First-principles data

PW91 run on In2NP (space group P3m1), on the lattice of In2NAs finished: average DOS within approximately ±0.2 eV of the Fermi level = 0.145 states/eV per atom
r2SCAN+D3(BJ) run on SnBiBr (space group P3m1) (remark: doubtful) finished: average DOS within approximately ±0.2 eV of the Fermi level = 0.270 states/eV per atom
BLYP run on TiMoRu3Ir3 (space group P4mm), keeping the TiMoRu3Ni3 lattice finished: average DOS within approximately ±0.2 eV of the Fermi level = 0.735 states/eV per atom
PBE+D3 run on Ga3PAsSb (space group P3m1), on the lattice of Al3PAsSb finished: average DOS within approximately ±0.2 eV of the Fermi level = 0.034 states/eV per atom
AM05 run on CuAl (space group Pm-3m) finished: average DOS within approximately ±0.2 eV of the Fermi level = 0.320 states/eV per atom, mean Fermi speed = 8.745 10⁵ m/s
WC run on ordered TaAs0.5P0.5 (space group Imm2), biaxial ε∥ = -3%, (001) plane finished: average DOS within approximately ±0.2 eV of the Fermi level = 0.131 states/eV per atom
PBE run on Ag2Cu3NiSn2 (space group Pm) finished: average DOS within approximately ±0.2 eV of the Fermi level = 0.342 states/eV per atom
PBEsol run on FePtNi6 (space group P4/mmm), biaxial ε∥ = +4.5%, (001) plane finished: average DOS within approximately ±0.2 eV of the Fermi level = 1.308 states/eV per atom, spin polarisation near the Fermi level = -61.96 %, maximum local spin moment = 2.813 μB, E_strained − E_unstrained = 30.61 meV/atom, ⟨σ∥⟩ (tension positive) = 8.476 GPa
LDA (VWN) run on MoReS2Se2 (space group P-6m2), uniaxial strain ε = +1.5% along [11-20] finished: average DOS within approximately ±0.2 eV of the Fermi level = 0.422 states/eV per atom
PBE run on CuMnCl4 (space group Cmmm) (remark: doubtful: it relaxed to a cell whose proportions differ from the given one's by over 8%) finished: average DOS within approximately ±0.2 eV of the Fermi level = 0.561 states/eV per atom, spin polarisation near the Fermi level = 99.25 %, maximum local spin moment = 4.262 μB
PBE run on CoNiB2 (space group Pmn2_1), uniaxial strain ε = -0.5% along [100] finished: average DOS within approximately ±0.2 eV of the Fermi level = 0.461 states/eV per atom, E_strained − E_unstrained = 0.159 meV/atom, axial stress under uniaxial loading (tensile positive) = -1.482 GPa
r2SCAN run on ordered Hf0.25Ti0.75N (space group Pm-3m), keeping the HfCr3N4 lattice finished: average DOS within approximately ±0.2 eV of the Fermi level = 0.382 states/eV per atom
WC run on Hf2ZrSe4Te2 (space group P3m1), biaxial ε∥ = +2%, (0001) plane finished: average DOS within approximately ±0.2 eV of the Fermi level = 0.208 states/eV per atom
revPBE run on L12 PtNi3 (space group Pm-3m) finished: average DOS within approximately ±0.2 eV of the Fermi level = 1.634 states/eV per atom, mean Fermi speed = 2.538 10⁵ m/s, spin polarisation near the Fermi level = -71.88 %, maximum local spin moment = 0.779 μB
r2SCAN run on TiBiFe2O6 (space group R3) finished: average DOS within approximately ±0.2 eV of the Fermi level = 0.702 states/eV per atom, maximum local spin moment = 3.789 μB
PBEsol run on BaSi2 (space group P6/mmm), -0.5% uniaxial strain along [1-100] finished: average DOS within approximately ±0.2 eV of the Fermi level = 0.562 states/eV per atom, E_strained − E_unstrained = 0.039 meV/atom, axial stress under uniaxial loading (tensile positive) = -0.114 GPa
PBE run on CoAuSi2 (space group Pmn2_1) finished: average DOS within approximately ±0.2 eV of the Fermi level = 0.351 states/eV per atom
r2SCAN run on Nb2Ti3N5 (space group I4/mmm) finished: average DOS within approximately ±0.2 eV of the Fermi level = 0.438 states/eV per atom
LAK run on ScCu2 (space group I4/mmm) finished: average DOS within approximately ±0.2 eV of the Fermi level = 0.331 states/eV per atom, mean Fermi speed = 5.547 10⁵ m/s
WC run on Fe6ZnSn (space group P2/m) finished: average DOS within approximately ±0.2 eV of the Fermi level = 0.719 states/eV per atom, spin polarisation near the Fermi level = -30.95 %, maximum local spin moment = 2.624 μB
PBEsol run on ZrTiCu2 (space group Amm2), +0.8% biaxial strain in the (100) plane finished: average DOS within approximately ±0.2 eV of the Fermi level = 1.159 states/eV per atom, mean Fermi speed = 1.959 10⁵ m/s, E_strained − E_unstrained = 0.741 meV/atom, ⟨σ∥⟩ (tension positive) = 1.363 GPa
WC run on Fe3Zn (space group Pm-3m) finished: average DOS within approximately ±0.2 eV of the Fermi level = 0.961 states/eV per atom, mean Fermi speed = 2.789 10⁵ m/s, spin polarisation near the Fermi level = 16.39 %, maximum local spin moment = 2.212 μB
MS2 run on Ta4NbVC4 (space group C2/m) finished: average DOS within approximately ±0.2 eV of the Fermi level = 0.345 states/eV per atom
r2SCAN run on Mo3Ir (space group Pm-3n), biaxial ε∥ = -0.75%, (110) plane finished: average DOS within approximately ±0.2 eV of the Fermi level = 1.127 states/eV per atom, E_strained − E_unstrained = 2.601 meV/atom, ⟨σ∥⟩ (tension positive) = -3.414 GPa
PBE run on Fe3CoB2 (space group Fmm2) finished: average DOS within approximately ±0.2 eV of the Fermi level = 0.717 states/eV per atom, spin polarisation near the Fermi level = -20.80 %, maximum local spin moment = 2.026 μB
PBEsol run on ScHfFe4 (space group F-43m) finished: average DOS within approximately ±0.2 eV of the Fermi level = 0.798 states/eV per atom, spin polarisation near the Fermi level = 19.50 %, maximum local spin moment = 1.662 μB
LDA run on TiAgAl2 (space group R3m) finished: average DOS within approximately ±0.2 eV of the Fermi level = 0.686 states/eV per atom, mean Fermi speed = 2.923 10⁵ m/s
WC run on BaLaFe2O6 (space group Fm-3m), uniaxial strain ε = -2% along [111] finished: average DOS within approximately ±0.2 eV of the Fermi level = 0.315 states/eV per atom, spin polarisation near the Fermi level = -42.79 %, maximum local spin moment = 2.856 μB
PBE run on Pt3Mg3SnSb (space group Pmm2) finished: average DOS within approximately ±0.2 eV of the Fermi level = 0.335 states/eV per atom
PBEsol run on Ir2Pd (space group I4/mmm), biaxial ε∥ = -1.6%, (001) plane finished: average DOS within approximately ±0.2 eV of the Fermi level = 1.237 states/eV per atom, mean Fermi speed = 4.131 10⁵ m/s, ⟨σ∥⟩ (tension positive) = -8.319 GPa
r2SCAN+D3(BJ) run on α-AuO2F6, biaxial ε∥ = +1.5%, (001) plane (remark: doubtful: the average over energy may be far from the value at the Fermi level itself, and can even change the other way) finished: average DOS within approximately ±0.2 eV of the Fermi level = 0.725 states/eV per atom
PBE run on CuSbS2 (space group R3m) finished: average DOS within approximately ±0.2 eV of the Fermi level = 0.542 states/eV per atom